* WMo₃O₁₂ [Cm]: DFT-r2SCAN magnetic moment per atom 0.00 μB per atom
* BaSbP [P2₁/m]: r²SCAN+rVV10 magnetic moment per atom 0.00 μB per atom
* TiTa₃O₆ [R3̄]: DFT-PBE magnetic moment per atom 0.00 μB per atom
* Ba₂CuO₃ [Immm]: r²SCAN+rVV10 magnetic moment per atom 0.00 μB per atom
* Rh₂TiAl [I4/mmm]: DFT-r2SCAN magnetic moment per atom 0.00 μB per atom
* CsTl3F4 [P63mc]: DFT-r2SCAN magnetic moment per atom 0.00 μB per atom
* Ta₂VRu₃ [P2/m]: DFT-PBE magnetic moment per atom 0.21 μB per atom
* Ca₂CdAs₂ [Cmc2₁]: DFT-PBE magnetic moment per atom 0.00 μB per atom